First-principles data

[hybrid DFT (HSE06)] monoclinic HfO2 (P21/c), Si on Hf's site next to W on Hf's site, charge 0, spin 1, about C1 symmetry, nucleus: W with 7 O at 2.03 to 2.36 Å, part of the defect and with the most spin (remark: transition-metal guests' couplings missed their lab check; much of the isotropic part may be the PAW potential's error; the PAW potential made test molecules' isotropic parts too large; the orbital term is left out, and may be large; the isotropic part lacks core polarization; in a test radical the isotropic part was over 25% off the all-electron value): ¹⁸³W isotropic hyperfine coupling constant = -149 MHz